Calculated properties

Task: estimate the WC result for CsTaCl₆ (space group R3̄) (remark: without LO-TO splitting).
Answer: maximum zone-center phonon frequency (no LO-TO splitting) 384 cm⁻¹

Task: estimate the PET-OMat-S (machine-learned potential) result for Ti₆MoFe (space group I4/mmm) (remark: without LO-TO splitting).
Answer: maximum zone-center phonon frequency (no LO-TO splitting) 283 cm⁻¹

Q: What does DFT (PBEsol) give for BaCdSbF (space group P4/nmm) (remark: without LO-TO splitting)?
A: The maximum zone-center phonon frequency (no LO-TO splitting) is 224 cm⁻¹.

Q: What does DFT-LDA give for LaMnSiN (space group P4/nmm) (remark: without LO-TO splitting)?
A: The maximum zone-center phonon frequency (no LO-TO splitting) is 733 cm⁻¹.

Q: What does DFT (PBEsol) give for Hf₂Co₆B (space group Fm3̄m) (remark: without LO-TO splitting)?
A: The maximum zone-center phonon frequency (no LO-TO splitting) is 672 cm⁻¹.

Task: estimate the MACE-MPA-0 (machine-learned potential) result for HfCo₂Al (space group P4/mmm) (remark: without LO-TO splitting).
Answer: maximum zone-center phonon frequency (no LO-TO splitting) 327 cm⁻¹

Task: estimate the DFT (PBEsol) result for MgRuIrSn (space group F-43m) (remark: without LO-TO splitting).
Answer: maximum zone-center phonon frequency (no LO-TO splitting) 309 cm⁻¹

Q: What does SevenNet-l3i5 (machine-learned potential) give for MnInF6 (space group R-3m) (remark: without LO-TO splitting)?
A: The maximum zone-center phonon frequency (no LO-TO splitting) is 511 cm⁻¹.

Q: What does MACE-MPA-0 (machine-learned potential) give for BaAl₂TiO₆ (space group R32) (remark: without LO-TO splitting)?
A: The maximum zone-center phonon frequency (no LO-TO splitting) is 769 cm⁻¹.

Task: estimate the PET-MAD-S 1.6+D3(BJ) (machine-learned potential) result for CH₄ (space group I4̄3m) (pressurized to 0.5 GPa) (remark: without LO-TO splitting).
Answer: maximum zone-center phonon frequency (no LO-TO splitting) 3144 cm⁻¹

Q: What does DFT (PBEsol) give for MgZrIn (space group P4/nmm) (remark: without LO-TO splitting)?
A: The maximum zone-center phonon frequency (no LO-TO splitting) is 218 cm⁻¹.

Q: What does MACE-MPA-0 (machine-learned potential) give for Sn₃Hg₃Se₅Te (space group P3m1) (remark: without LO-TO splitting)?
A: The maximum zone-center phonon frequency (no LO-TO splitting) is 138 cm⁻¹.